Computed values

compound, symmetry, system, theory, elastic Debye temperature [K]
K2NaP, P63/mmc, -, GGA-PBEsol, 271.5
PtPd2Cu, P4/mmm, -, GGA-PBEsol, 302.2
Mg2Sn3O8, C2/m, with the lattice vectors of Mg2Ru3O8, r²SCAN, 366.4
RbLuTe2, P63/mmc, -, r²SCAN, 179.5